Simulation summary

With DFT (PBEsol), we obtain for ScVZn2 (P4/mmm) a net magnetic moment of 0.39 μB per atom.
With rSCAN, we obtain for NbO8Ta2V (Cmmm) (-3% biaxial (010) strain at constant perpendicular cell length) a net magnetic moment of 0.27 μB per atom.
With r2SCAN meta-GGA, we obtain for YCrO3 (R-3c) (-0.5% biaxial strain in the (0001) plane) a net magnetic moment of 0.00 μB per atom.
With DFT-LDA, we obtain for FeSe2 (P63/mmc) a net magnetic moment of 0.58 μB per atom.
With PBE+U, we obtain for Sr4Mn2Fe7O17 (P1) a net magnetic moment of 0.53 μB per atom.
Calculations on AuO2V (R-3m) with revPBE yield a net magnetic moment of 0.27 μB per atom.
With r2SCAN meta-GGA, we obtain for FeRe5Sn2 (Amm2) (external pressure of 15 GPa) a net magnetic moment of 0.28 μB per atom.
Calculations on Fe3AlO6 (R3) (-0.8% uniaxial strain along [0001]) with DFT (PBE) yield a net magnetic moment of 0.50 μB per atom.